Q: What does DFT-r2SCAN give for NaAuGa3 (space group I4mm, tetragonal)?
A: The formation energy per atom is -0.25 eV per atom.

Q: What does r2SCAN+rVV10 give for BaAu4As2 (space group C2/m, monoclinic)?
A: The formation energy per atom is -0.34 eV per atom.

Q: What does r2SCAN+rVV10 give for AsSe5 (space group Cm, monoclinic)?
A: The formation energy per atom is 0.03 eV per atom.

Q: What does r2SCAN+rVV10 give for SnBSe3 (space group P1)?
A: The formation energy per atom is -0.24 eV per atom.

Task: estimate the DFT-r2SCAN result for ScW (space group P4/nmm, tetragonal).
Answer: formation energy per atom 0.14 eV per atom

Task: estimate the DFT-r2SCAN result for GdPtCrO6 (space group P-31c, trigonal).
Answer: formation energy per atom -1.96 eV per atom

Q: What does DFT-r2SCAN give for CrRh3S4 (space group P-43m)?
A: The formation energy per atom is -0.49 eV per atom.

Q: What does DFT-r2SCAN give for Ti4FeSb2 (space group I4/mcm, tetragonal)?
A: The formation energy per atom is -0.46 eV per atom.

Task: estimate the DFT-r2SCAN result for Ca3Ni2Si7 (space group Cmmm, orthorhombic).
Answer: formation energy per atom -0.39 eV per atom

Q: What does r2SCAN+rVV10 give for Rb3Tl3PuBr8 (space group R-3m, rhombohedral)?
A: The formation energy per atom is -1.50 eV per atom.

Task: estimate the DFT-r2SCAN result for ZrTa6Sn6 (space group P6/mmm, hexagonal).
Answer: formation energy per atom -0.16 eV per atom

Task: estimate the DFT-r2SCAN result for BaIrAgGe (space group P4/nmm, tetragonal).
Answer: formation energy per atom -0.48 eV per atom

Task: estimate the DFT-r2SCAN result for Ti11Sb5 (space group I422, tetragonal).
Answer: formation energy per atom -0.50 eV per atom

Q: What does DFT-r2SCAN give for MoMn2Ni9 (space group P4/mmm, tetragonal)?
A: The formation energy per atom is -0.13 eV per atom.

Task: estimate the DFT-r2SCAN result for CuPtO4 (space group P21/c, monoclinic).
Answer: formation energy per atom -0.50 eV per atom

Q: What does DFT-r2SCAN give for Pb2IrF8 (space group C2/m)?
A: The formation energy per atom is -2.18 eV per atom.

Q: What does DFT-r2SCAN give for Cu2Sb-type MnAlGe (space group P4/nmm)?
A: The formation energy per atom is -0.20 eV per atom.

Q: What does r2SCAN+rVV10 give for Rb2KYBr6 (space group P21/c, monoclinic)?
A: The formation energy per atom is -2.09 eV per atom.

Q: What does DFT-r2SCAN give for Rh2FeGa (space group P4/mmm, tetragonal)?
A: The formation energy per atom is -0.53 eV per atom.

Q: What does DFT-r2SCAN give for Co2IrSb6 (space group P-31m)?
A: The formation energy per atom is -0.10 eV per atom.

Task: estimate the r2SCAN+U+rVV10 result for CuNi5Br12 (space group C2/m, monoclinic).
Answer: formation energy per atom -0.62 eV per atom

Q: What does DFT-r2SCAN give for SrMg2(PO4)2 (space group P-3, trigonal)?
A: The formation energy per atom is -2.93 eV per atom.

Task: estimate the DFT-r2SCAN result for YPdPtAu (space group Pmmm).
Answer: formation energy per atom -0.93 eV per atom

Q: What does DFT-r2SCAN give for CaAg2Ga (space group R-3m)?
A: The formation energy per atom is -0.25 eV per atom.